* GeBiSbSe4, 2D form: GGA-PBEsol (remark: doubtful) WF 5.54 eV
* GeGa2Se4, sheet: HSE (remark: doubtful: this k-mesh is coarse for a metal) WF 5.25 eV
* TaSSe, 2D form, +3% uniaxial strain along the shortest lattice vector, other dimensions fixed: r²SCAN (remark: doubtful) WF 5.88 eV
* Ge2S3Te, sheet, -1.6% biaxial strain in its plane: GGA-PBEsol (remark: doubtful) WF 5.08 eV
* H2CoO2, sheet, spins parallel: mBEEF WF 2.38 eV
* HfTaS2Se2, 2D form, +4.8% equibiaxial in-plane strain: GGA-PBEsol WF 5.04 eV
* GeInGaTe4, 2D form, with the lattice vectors of GeBiGaTe4: r²SCAN (remark: doubtful) WF 5.32 eV
* ZrSnSSe3, sheet: GGA-PBEsol WF 5.85 eV